First-principles data

## hexagonal Ni2Ge in P6_3/mmc, hexagonal, +1% biaxial strain in the (0001) plane
HSE06 results
min. optical phonon freq. at Γ (imag. as negative): 97.25 1/cm